DFT results

Calculations on the surface reaction CH₄* → CH₃* + H* on CoSi (100), Co/Si-terminated, carrying 6.8 CH₃ per nm² beforehand (surface cell area 1.17 nm²) with harmonic transition-state theory on rev-vdW-DF2 (remark: this method missed its lab check on clean surfaces' barriers) yield a log10 of the forward rate constant in s⁻¹ (200 °C) of 0.2, a log10 of the forward rate constant in s⁻¹ (300 °C) of 1.9, a log10 of the forward rate constant in s⁻¹ (400 °C) of 3.2 and a log10 of the reaction probability per collision from the gas (300 °C, if the layer doesn't block it) of -9.9.

With HSE06-D3(BJ)//r²SCAN+rVV10, we obtain for the reaction CH3* + H* → CH4(g) (recombinative desorption) at two bonded surface atoms (Al-CH3 and As-H) on otherwise clean AlAs(110) surface (1.36 nm² supercell) (remark: r2SCAN+rVV10 missed its lab check on barriers; a higher saddle may lie on the way) an activation barrier of 1.43 eV and a reverse barrier (from the adsorbed products) of 1.56 eV.

Calculations on an In atom (bonded to 3 O at 2.08 to 2.15 Å and 1 N at 2.17 Å; bonded to the added N; 6.0 Å into the amorphous InGa3Zn2O8 from the other interface) at N on O's site with added H (charge 0; 4.9 Å into the amorphous InGa3Zn2O8 from the interface) in a stack of all-amorphous HfO₂-on-InGa₃Zn₂O₈ stack with r²SCAN ΔSCF on HSE06 geometries (remark: atoms' shifts narrowly missed their lab check; one small model of the interface; includes a wider rearrangement of the stack) yield a core-level In 3d binding-energy shift (relative to the mean line inside the amorphous InGa3Zn2O8 without the defect) of 0.04 eV.

Calculations on CO-precovered Ir(111) (3.9 CO per nm²) with adsorbed CO₂ (surface cell area 1.03 nm²) with r²SCAN+rVV10//rev-vdW-DF2 (remark: the same calculation in rev-vdW-DF2 missed its lab check on clean surfaces) yield an adsorption energy (negative if bound) of -0.27 eV and a change in adsorption energy from the clean surface (positive if weaker) of -0.01 eV.